Calculated properties

Calculations on the silver magnesium indium sulfide AgMg2InS4 in Pmn2_1, No. 31 with DFT (r2SCAN) yield a volumetric mass density of 3.51 g/cm3, an energy above the convex hull of competing phases of 12 meV/atom and a cohesion energy of 3.67 eV atom⁻¹.

With DFT (r2SCAN), we obtain for TiSe in P-6m2 a volumetric mass density of 6.16 g/cm3, an energy above the convex hull of competing phases of -19 meV/atom, a cohesion energy of 4.89 eV atom⁻¹ and an electronic DOS g(E_F) of 0.17 per eV per atom.

With DFT (PBEsol), we obtain for orthorhombic Cu3Ge a volumetric mass density of 8.95 g/cm3, an energy above the convex hull of competing phases of -18 meV/atom and an electronic DOS g(E_F) of 0.27 per eV per atom.

Calculations on the cesium magnesium fluoride Cs2MgF4 in I4/mmm, No. 139 with DFT (r2SCAN) yield a volumetric mass density of 4.72 g/cm3, an energy above the convex hull of competing phases of 3 meV/atom and a cohesion energy of 4.28 eV atom⁻¹.

Calculations on the manganese scandium oxide Mn2ScO4 in Imma, No. 74 with DFT (r2SCAN) yield a volumetric mass density of 4.47 g/cm3, an energy above the convex hull of competing phases of 41 meV/atom and a cohesion energy of 5.77 eV atom⁻¹.

Calculations on intermetallic Sc3Mg2Tc in P-3m1, No. 164 with r2SCAN+rVV10 yield a volumetric mass density of 3.86 g/cm3, an energy above the convex hull of competing phases of 84 meV/atom, a cohesion energy of 3.88 eV atom⁻¹ and an electronic DOS g(E_F) of 0.72 per eV per atom.

Calculations on intermetallic VCu2 in Cmme, No. 67 with DFT (r2SCAN) yield a volumetric mass density of 8.18 g/cm3, an energy above the convex hull of competing phases of 10 meV/atom, a cohesion energy of 4.14 eV atom⁻¹ and an electronic DOS g(E_F) of 0.43 per eV per atom.

With DFT (r2SCAN), we obtain for the nickel manganese telluride Ni2MnTe3 in P6_3/mmc, No. 194 a volumetric mass density of 7.43 g/cm3, an energy above the convex hull of competing phases of 82 meV/atom, a cohesion energy of 3.48 eV atom⁻¹ and an electronic DOS g(E_F) of 0.40 per eV per atom.

Calculations on Fe4Mn4CaRa7O24 in R3m, No. 160 with DFT (r2SCAN) yield a volumetric mass density of 7.77 g/cm3, an energy above the convex hull of competing phases of 176 meV/atom, a cohesion energy of 5.01 eV atom⁻¹ and an electronic DOS g(E_F) of 0.21 per eV per atom.

Experiment gives ZrTe2 (P-3m1) a density of 6.38 g/cm³ and a cohesive energy of 4.58 eV per atom (heats of formation). Calculations on 1T-ZrTe2 in P-3m1, No. 164 with DFT (r2SCAN) yield a volumetric mass density of 5.89 g/cm3, a cohesion energy of 4.48 eV atom⁻¹ and an electronic DOS g(E_F) of 0.142 per eV per atom.

With DFT (r2SCAN), we obtain for Sc2GeO5 in C2/c, No. 15 a volumetric mass density of 3.97 g/cm3, an energy above the convex hull of competing phases of -7 meV/atom and a cohesion energy of 6.39 eV atom⁻¹.

Experiment gives PtS (P42/mmc) a density of 10.25 g/cm³. Calculations on the platinum sulfide PtS in R-3m, No. 166 with vdW-DF-cx yield a volumetric mass density of 10.85 g/cm3, an energy above the convex hull of competing phases of 129 meV/atom and an electronic DOS g(E_F) of 0.54 per eV per atom.

With DFT (r2SCAN), we obtain for LiVOF4 in P-1 a volumetric mass density of 3.05 g/cm3, an energy above the convex hull of competing phases of 81 meV/atom and a cohesion energy of 4.71 eV atom⁻¹.

With DFT (r2SCAN), we obtain for half-Heusler IrZrSb a volumetric mass density of 10.61 g/cm3, an energy above the convex hull of competing phases of -350 meV/atom and a cohesion energy of 6.23 eV atom⁻¹.

With r2SCAN+U, we obtain for Mn16Si15O48P in P1, No. 1 a volumetric mass density of 3.77 g/cm3, an energy above the convex hull of competing phases of 39 meV/atom and an electronic DOS g(E_F) of 0.03 per eV per atom.

Calculations on the barium cobalt oxide Ba3CoO5 in I4/mcm, No. 140 with r2SCAN+U yield a volumetric mass density of 5.92 g/cm3 and an energy above the convex hull of competing phases of -12 meV/atom.

Calculations on intermetallic Tc2Fe7 in P-3m1, No. 164 with DFT (r2SCAN) yield a volumetric mass density of 8.87 g/cm3, an energy above the convex hull of competing phases of 89 meV/atom, a cohesion energy of 4.93 eV atom⁻¹ and an electronic DOS g(E_F) of 0.56 per eV per atom.

Calculations on CaFe2O4-type Dy2BaO4 with DFT (r2SCAN) yield a volumetric mass density of 8.03 g/cm3 and an energy above the convex hull of competing phases of -26 meV/atom.

With DFT (r2SCAN), we obtain for the scandium hafnium nitride ScHfN in P3m1, No. 156 a volumetric mass density of 8.36 g/cm3, an energy above the convex hull of competing phases of 109 meV/atom, a cohesion energy of 6.42 eV atom⁻¹ and an electronic DOS g(E_F) of 0.46 per eV per atom.

Calculations on the gadolinium scandium rhodium oxide Gd7Sc8RhO16 in C2/m, No. 12 with DFT (r2SCAN) yield a volumetric mass density of 5.53 g/cm3, an energy above the convex hull of competing phases of 405 meV/atom, a cohesion energy of 6.32 eV atom⁻¹ and an electronic DOS g(E_F) of 0.18 per eV per atom.

With DFT (r2SCAN), we obtain for intermetallic HoNiHg in P-62m, No. 189 a volumetric mass density of 12.25 g/cm3, an energy above the convex hull of competing phases of 64 meV/atom and an electronic DOS g(E_F) of 0.75 per eV per atom.

Calculations on monoclinic TaInO4 with DFT (r2SCAN) yield a volumetric mass density of 8.23 g/cm3, an energy above the convex hull of competing phases of -58 meV/atom and a cohesion energy of 6.25 eV atom⁻¹.

Calculations on the samarium bismuth oxide Sm3BiO6 in Ia-3, No. 206 with DFT (r2SCAN) yield a volumetric mass density of 7.60 g/cm3 and an energy above the convex hull of competing phases of 21 meV/atom.

With r2SCAN+rVV10, we obtain for the hafnium titanium oxide HfTi2O in Cmmm, No. 65 a volumetric mass density of 8.38 g/cm3, an energy above the convex hull of competing phases of -47 meV/atom, a cohesion energy of 6.43 eV atom⁻¹ and an electronic DOS g(E_F) of 0.47 per eV per atom.

With r2SCAN+rVV10, we obtain for Ba2CaAs2 in P21/c a volumetric mass density of 4.39 g/cm3, an energy above the convex hull of competing phases of 4 meV/atom and a cohesion energy of 3.94 eV atom⁻¹.

Calculations on the scandium oxide Sc5O in C2/c, No. 15 with DFT (r2SCAN) yield a volumetric mass density of 3.27 g/cm3, an energy above the convex hull of competing phases of 92 meV/atom, a cohesion energy of 4.81 eV atom⁻¹ and an electronic DOS g(E_F) of 0.85 per eV per atom.

With DFT (r2SCAN), we obtain for BaBF10P in P-62m, No. 189 a volumetric mass density of 3.18 g/cm3, an energy above the convex hull of competing phases of -13 meV/atom and a cohesion energy of 4.87 eV atom⁻¹.

Experimentally, Ti2MgO5 (Cmcm) has a density of 3.66 g/cm³ (theoretical full density). Calculations on karrooite (Ti2MgO5) in Cmcm, No. 63 with DFT (r2SCAN) yield a volumetric mass density of 3.66 g/cm3 and a cohesion energy of 6.44 eV atom⁻¹.

Calculations on Sr2Cd3 in Cmcm with DFT (r2SCAN) yield a volumetric mass density of 5.29 g/cm3, an energy above the convex hull of competing phases of 25 meV/atom, a cohesion energy of 1.70 eV atom⁻¹ and an electronic DOS g(E_F) of 0.75 per eV per atom.

With DFT (r2SCAN), we obtain for the strontium titanium vanadium nitride Sr32TiV7N32 in P1, No. 1 a volumetric mass density of 4.53 g/cm3, an energy above the convex hull of competing phases of 17 meV/atom and a cohesion energy of 4.56 eV atom⁻¹.

With DFT (r2SCAN), we obtain for intermetallic CaAu2Ga in Pnma, No. 62 a volumetric mass density of 10.29 g/cm3, an energy above the convex hull of competing phases of -9 meV/atom, a cohesion energy of 3.61 eV atom⁻¹ and an electronic DOS g(E_F) of 0.26 per eV per atom.

Calculations on the hafnium zirconium carbide Hf5ZrC5 in Cm, No. 8 with DFT (r2SCAN) yield a volumetric mass density of 11.45 g/cm3, an energy above the convex hull of competing phases of 2 meV/atom, a cohesion energy of 7.90 eV atom⁻¹ and an electronic DOS g(E_F) of 0.21 per eV per atom.